- La-Pd-Zn-Ga compound LaPdZnGa2 (I-4m2): DFT-HSE06 computed electronic band gap 0.0 eV
- scandium indium aluminum nitride Sc3In2Al3N8 (P3m1), substitutional lutetium on the scandium site (site 2 of 3), 8.33% Lu doping: DFT-HSE06 unit cell dimension a 3.368 Å, unit-cell edge length c 21.45 Å, mean dopant–neighbour distance over the 4 closest atoms 2.139 Å, relative variation of the volume per atom 0.592 %
- Sr-Ti-Ir compound SrTiIr (P4/nmm), (100) surface, 4.3 Å thin film: DFT-PBEsol vacuum work function 2.5 eV
- Ti4SiC2S (11-20) (P-6m2), 7.7 Å thin film: DFT-PBEsol vacuum work function 3.5 eV
- RbTlS (P3m1), (11-20) surface, 10.7 Å film: DFT-HSE06 IP 4.2 eV
- lanthanum nickel platinum oxide La2NiPtO6 (C2/m): r²SCAN+rVV10 (remark: not the ground state) maximum site-projected spin moment 1.631 μ_B
- Sc-Co-Ni compound Sc10CoNi (P-1): OFR2 (remark: doubtful: it includes the strain energy of another functional's geometry) mixing energy relative to Sc5Co and Sc5Ni in the C2/m structure -0.662 meV/atom
- Mn-Ni-Zn compound Mn2Ni4Zn3 (C2/m), (001) surface, 22.1 Å thin film: DFT-PBEsol vacuum work function 4.4 eV
- Zr2BiO2 (I4/mmm): DFT-r2SCAN DOS within ~0.2 eV of EF 0.290 states/eV per atom
- magnesium mercury zinc sulfide MgHg2ZnS4 (R3m): DFT-r2SCAN enthalpy of formation -0.8 eV/atom
- Zr-In compound Zr5In3 (Fmmm), (110) surface, 12.7 Å thin film: HSE12 vacuum work function 4.2 eV
- platinum boride PtB (R-3m), substitutional palladium on the platinum site, site fraction 1/14: DFT-HSE06 DOS within ~0.4 eV of EF 0.145 states/eV per atom
- Cu-Al-Sn compound Cu12Al3Sn (P-6m2): DFT-r2SCAN (remark: doubtful) mixing energy relative to Cu3Sn and Cu3Al in the P63/mmc structure 17.64 meV/atom
- Fe-Pt-Pd-Ni compound FePtPd3Ni3 (P-4m2), neutral nickel-on-platinum antisite defect, calculated in a cell of 32 atoms: DFT-r2SCAN DOS within ~0.4 eV of EF 0.929 states/eV per atom, spin polarisation near the Fermi level -67.55 %, total spin magnetic moment of the cell 28.73 μ_B, maximum site-projected spin moment 3.460 μ_B
- Nb-W-Mo compound NbW3Mo (Fmm2), (010) surface, 9.0 Å thin film: OFR2 DOS within ~0.2 eV of EF 0.800 states/eV per atom
- V-Cr compound VCr (Imma), (110) surface, 5.8 Å thin film: DFT (LDA) DOS within ~0.2 eV of EF 1.264 states/eV per atom